Simulation summary

NaYRuH6 in F-43m, T = 300 K by r²SCAN -> Γ_4ph as a percentage of Γ_total for heat-carrying phonons 29, coherences' conductivity κC as a percentage of total lattice thermal conductivity 1
Cs3(B12H12)Br in R-3m, at 300 K by r²SCAN -> Γ_4ph as a percentage of Γ_total for heat-carrying phonons 12, coherences' conductivity κC as a percentage of total lattice thermal conductivity 14
Mn(SeO4)2 in C2/m, T = 300 K by r2SCAN+rVV10 -> Γ_4ph as a percentage of Γ_total for heat-carrying phonons 18, coherences' conductivity κC as a percentage of total lattice thermal conductivity 6
AlPO4 in I-4, T = 300 K by r²SCAN -> Γ_4ph as a percentage of Γ_total for heat-carrying phonons 12, coherences' conductivity κC as a percentage of total lattice thermal conductivity 3
K2CdCr2O8·2H2O in P-1, T = 300 K by r²SCAN -> Γ_4ph as a percentage of Γ_total for heat-carrying phonons 13, coherences' conductivity κC as a percentage of total lattice thermal conductivity 22
WP3O9 in Cc, T = 300 K by r2SCAN+U -> Γ_4ph as a percentage of Γ_total for heat-carrying phonons 27, coherences' conductivity κC as a percentage of total lattice thermal conductivity 38
MnP4O11 in P21/c, T = 300 K by r2SCAN+U -> Γ_4ph as a percentage of Γ_total for heat-carrying phonons 12, coherences' conductivity κC as a percentage of total lattice thermal conductivity 38
SrMg3(CO3)4 in R32, T = 600 K by r²SCAN -> Γ_4ph as a percentage of Γ_total for heat-carrying phonons 32, coherences' conductivity κC as a percentage of total lattice thermal conductivity 34
CsFe(SO4)2 in P-3, T = 300 K by r2SCAN+U -> Γ_4ph as a percentage of Γ_total for heat-carrying phonons 15, coherences' conductivity κC as a percentage of total lattice thermal conductivity 11
MnV4O12 in C2, at 300 K by r2SCAN+U -> Γ_4ph as a percentage of Γ_total for heat-carrying phonons 11, coherences' conductivity κC as a percentage of total lattice thermal conductivity 27
Mn2Os(CN)6 in P-31m, T = 300 K by r²SCAN -> Γ_4ph as a percentage of Γ_total for heat-carrying phonons 13, coherences' conductivity κC as a percentage of total lattice thermal conductivity 7
CdSO4·H2O in P21/c, T = 300 K by r²SCAN -> Γ_4ph as a percentage of Γ_total for heat-carrying phonons 10, coherences' conductivity κC as a percentage of total lattice thermal conductivity 19
Mo2Si4O7(PO4)4 in P-1, T = 300 K by r2SCAN+U -> Γ_4ph as a percentage of Γ_total for heat-carrying phonons 14, coherences' conductivity κC as a percentage of total lattice thermal conductivity 30
KZn4(BO3)3 in P2/c, at 300 K by r²SCAN -> Γ_4ph as a percentage of Γ_total for heat-carrying phonons 25, coherences' conductivity κC as a percentage of total lattice thermal conductivity 41
La3Al5S12 in Ia-3d, T = 300 K by r²SCAN -> Γ_4ph as a percentage of Γ_total for heat-carrying phonons 3, coherences' conductivity κC as a percentage of total lattice thermal conductivity 15
Cu3GeO2(PO4)2 in P21/m, T = 600 K by r²SCAN -> Γ_4ph as a percentage of Γ_total for heat-carrying phonons 25, coherences' conductivity κC as a percentage of total lattice thermal conductivity 39
CaTa2O6 in P42/mnm, T = 300 K by r²SCAN -> Γ_4ph as a percentage of Γ_total for heat-carrying phonons 19, coherences' conductivity κC as a percentage of total lattice thermal conductivity 18
CsInP2O7 in P21/c, T = 300 K by r²SCAN -> Γ_4ph as a percentage of Γ_total for heat-carrying phonons 13, coherences' conductivity κC as a percentage of total lattice thermal conductivity 39
beta-Cu2V2O7, T = 300 K by r²SCAN -> Γ_4ph as a percentage of Γ_total for heat-carrying phonons 14, coherences' conductivity κC as a percentage of total lattice thermal conductivity 19
TiTa(PO4)3 in R3c, T = 300 K by r²SCAN -> Γ_4ph as a percentage of Γ_total for heat-carrying phonons 17, coherences' conductivity κC as a percentage of total lattice thermal conductivity 45